DFT results

| compound | symmetry | method | remark | K/μ | longitudinal sound velocity [km s⁻¹] | transverse elastic wave velocity vt [km s⁻¹] | vm [km s⁻¹] | Debye temp. [K] | minimum lattice thermal conductivity κ_min [W/m-K] |
|---|---|---|---|---|---|---|---|---|---|
| La8CSe4S3 | R-3m | r²SCAN+rVV10 | metallic, and in good metals electrons carry most of the heat | 1.82 | 4.79 | 2.70 | 3.00 | 300 | 0.64 |
| BaYAgTe2Se | Cmcm | r²SCAN+rVV10 | - | 1.71 | 3.62 | 2.08 | 2.31 | 221 | 0.45 |
| PtSbS4 | C2/m | r²SCAN+rVV10 | metallic, and in good metals electrons carry most of the heat | 2.19 | 3.33 | 1.78 | 1.98 | 213 | 0.50 |
| CaZrCo4P4 | P4/mmm | r²SCAN | metallic, and in good metals electrons carry most of the heat | 1.46 | 6.80 | 4.07 | 4.51 | 566 | 1.5 |
| ScNi5P | P4/mmm | r²SCAN | metallic, and in good metals electrons carry most of the heat | 2.37 | 6.21 | 3.22 | 3.61 | 469 | 1.3 |
| La2Ir4InGe3 | P-4m2 | r²SCAN | metallic, and in good metals electrons carry most of the heat | 3.35 | 4.26 | 1.97 | 2.22 | 246 | 0.63 |
| CaSc2Se4 | P2/m | r²SCAN+rVV10 | - | 1.48 | 4.85 | 2.89 | 3.20 | 325 | 0.69 |
| zinc fluosilicate | R-3 | r²SCAN | - | 1.00 | 4.84 | 3.17 | 3.47 | 464 | 1.3 |
| Ti3SnC | Cmcm | r²SCAN | metallic, and in good metals electrons carry most of the heat | 1.62 | 6.57 | 3.83 | 4.25 | 508 | 1.3 |
| Sm2MgGe2 | P4/mbm | r²SCAN | metallic, and in good metals electrons carry most of the heat | 1.31 | 4.76 | 2.93 | 3.23 | 336 | 0.72 |
| YMg2In | P4/mmm | r²SCAN | metallic, and in good metals electrons carry most of the heat | 1.69 | 4.62 | 2.65 | 2.95 | 303 | 0.66 |
| PrFe2Ge2 | I4/mmm | r²SCAN | metallic, and in good metals electrons carry most of the heat | 1.99 | 4.84 | 2.65 | 2.96 | 337 | 0.83 |
| La3InS6 | Cmc21 | r²SCAN+rVV10 | - | 2.51 | 4.58 | 2.34 | 2.62 | 261 | 0.58 |
| YBiFe6(BO3)8 | P2 | r²SCAN+U | - | 2.85 | 7.61 | 3.72 | 4.18 | 576 | 1.8 |
| ZrCuSiAs-type LaMnAsO | P4/nmm | r²SCAN | - | 1.71 | 4.61 | 2.64 | 2.93 | 326 | 0.77 |
| Zr2Au3Ga | Pmm2 | r²SCAN | metallic, and in good metals electrons carry most of the heat | 2.74 | 4.09 | 2.03 | 2.27 | 257 | 0.65 |